Calculated properties

According to ωB97M-V/SMD//B3LYP-D4, the first transition state in the aqueous cleavage of the Ge-Si bond of GeH3-SiH3 (a cluster model of SiGe) by OH⁻ (3 further explicit waters, etchant at 1 mol/L, direct path with no adduct; at this point: Ge-O forms and Ge-Si breaks) has a Ge-Si Wiberg bond order (bond to the leaving group) of 0.38, an intrinsic atomic orbital charge on the central Ge of 0.66 e, an intrinsic atomic orbital charge on the leaving Si of -0.16 e and a Ge-O Wiberg bond order (forming bond) of 0.54.
According to r2SCAN with spin–orbit coupling + Boltzmann transport with a constant relaxation time, Nb₂Be₁₇ (space group R-3m, No. 166) (r2SCAN lattice parameters and atomic positions) (remark: the same calculation in r2SCAN missed its lab check on Hall coefficients for a constant mean free path) has an ordinary weak-field Hall coefficient at 295 K (negative if electron-like) (field along a) of 4.76 ×10⁻¹⁰ m³/C, an ordinary weak-field Hall coefficient at 295 K (negative if electron-like) (field along c) of 1.08 ×10⁻¹⁰ m³/C and an ordinary weak-field Hall coefficient at 295 K (negative if electron-like) (averaged over directions) of 3.54 ×10⁻¹⁰ m³/C.
At the HSE06 on r2SCAN geometries level, shear displacement of 1/2[1-10] across the (111) slip plane in boron nitride (space group F-43m, No. 216) (on the shuffle plane, 3% out-of-plane compression, constant-stress work term included) (remark: not checked against measurements) shows a unstable stacking fault energy (also relaxed sideways) of 7843 mJ/m².
At the DFT (r2SCAN) level, a random wurtzite Ga0.25Al0.75N alloy shows a lattice constant a of 3.125 Å, a lattice constant c of 5.037 Å, a mean Al-N bond length of 1.893 Å and a mean Ga-N bond length of 1.945 Å.
According to PBEsol ΔSCF on r2SCAN+rVV10 geometries, an O atom (in ClMoO2; bonded to Mo; accepting an H bond from O; one of 2 alike) of the adsorbed product of the step O-H* + MoO2Cl2 → O-MoO2Cl* + HCl on TiN(111), with a full layer of O in the places of the next N, and H on one O in three (coverage 1.08 per nm²) (remark: not checked against measurements; an idealized termination; the product may have lower forms) has a core-level O 1s binding-energy shift (relative to O bonded to Mo in gaseous MoO2Cl2, after adding the adsorbate-free surface's work function) of -4.35 eV.
At the hybrid DFT (HSE06) level, interstitial lithium (Liᵢ) in silicon carbodiimide nitride (space group Aea2, No. 41) (remark: this charge state isn't settled) shows a distance from the Li atom to its nearest neighbour, N (charge -1) of 1.91 Å and a distance from the Li atom to its nearest neighbour, N (charge -3) of 2.09 Å.
According to scalar-relativistic Hartree-Fock, a two-atom system of uncharged Ga and Bi in free space (most stable electronic state found, E = 0 for the dissociated atoms) (remark: not checked against measurements; lacks spin-orbit coupling, which matters here) has an interaction energy (1.8 Å apart) of 7.784 eV, an interaction energy (2 Å apart) of 3.317 eV, an interaction energy (2.2 Å apart) of 1.135 eV and an interaction energy (2.4 Å apart) of 0.229 eV.
According to transition-state theory on ωB97M-V//PBE0-D3(BJ), the gas-phase reaction P(NMe2)3 + NH3 → P(NH2)(NMe2)2 + HNMe2 (remark: not checked against measurements; the barrier from the reactants' complex may be much higher) has a log10 of the rate per molecule in s⁻¹ under 100 Pa of the co-reactant (200 °C) of -19.2, a log10 of the rate per molecule in s⁻¹ under 100 Pa of the co-reactant (300 °C) of -15.5 and a log10 of the rate per molecule in s⁻¹ under 100 Pa of the co-reactant (400 °C) of -12.9.
According to RPBE, Si segregant at the Ti-terminated Al(111)/TiN(111) coincidence interface (one solute per 0.90 nm² of interface, lattice-matched at 13:12 surface cells with a 16.1° twist, mismatch strain of -1.7% and -1.7% taken up by TiN) (remark: the same calculation in r2SCAN missed its lab check; an idealized interface, with no sites tried inside the TiN; the fracture surfaces are metastable; the conductor would break within itself first) has a Rice-Wang change in the work of separation per solute atom (negative if embrittling) (solute on the TiN fracture surface) of -0.39 eV.
According to rev-vdW-DF2, COS on Ir(111) precovered with 0.25 ML O in fcc sites, (2×2) cell (adsorbed without dissociation, 0.98/nm²) (remark: at best metastable, as a reacted form is lower in r2SCAN+rVV10) has a shortest bond from adsorbate S to surface Ir of 2.30 Å.
At the LDA + Landauer transport level, the C40 VSi2(0001) / 7 atomic planes of N-terminated rock-salt TiN(111) / C40 VSi2(0001) junction (stack listed bottom to top, 3:7:3 surface unit cells, maximum strain 0.6%, twist between close-packed rows of successive crystals 18° then 18°) (remark: the same calculation in r2SCAN missed its lab check on sharp joins of pure metals; an idealized interface; its magnetic state is unsure; a lower structure may exist) shows a specific resistance of one spin channel alone (spin up) of 10.5 fΩ m² and a specific resistance of one spin channel alone (spin down) of 10.5 fΩ m².
According to harmonic transition-state theory on r2SCAN+rVV10//rev-vdW-DF2, *CH₃CH + *O → *CH₃C + *OH on Ru(10-11) (remark: the same calculation in rev-vdW-DF2 missed its lab check on barriers) has a log10 of the forward rate constant in s⁻¹ (200 °C, per site at unit coverages) of 3.5, a log10 of the forward rate constant in s⁻¹ (300 °C, per site at unit coverages) of 5.4, a log10 of the forward rate constant in s⁻¹ (400 °C, per site at unit coverages) of 6.6 and a log10 of the backward rate constant in s⁻¹ (300 °C, per site at unit coverages) of 1.4.